Simulation summary

According to HSE06 + SOC, p-type conduction in monoclinic NaY(PO₄)F (space group C2/m) (remark: The holes are so heavy that they may hop rather than move in bands, which the calculation assumes) has a S (300 K, doping 1e+18 cm⁻³) of 814 uV/K, a S (300 K, doping 1e+19 cm⁻³) of 616 uV/K, a S (300 K, doping 1e+20 cm⁻³) of 418 uV/K and a S (300 K, doping 1e+21 cm⁻³) of 222 uV/K.